Compound; Symmetry; Case; Theory; Remark; Result
MgPt2In; -; (100) film, ~8 Å slab cut parallel to the {110} planes of the tetragonal parent structure; MS-PBEl; -; work function Φ 4.1 eV
Ir3Rh; -; (0001) film, thickness ≈ 11 Å, Cu substituted for the outermost Ir; DFT (PBEsol); -; work function Φ 4.9 eV
HfRhPdSn; F-43m, #216; (110) surface plane, film thickness 9.2 Å; HSE03; doubtful: it includes the strain energy of another functional's geometry; surface energy per unit area 1.4 J/m2
YNpSb2; P4/mmm, #123; -; HSE06 hybrid DFT; doubtful: the cell isn't fully relaxed; calculated band-gap energy 0.0 eV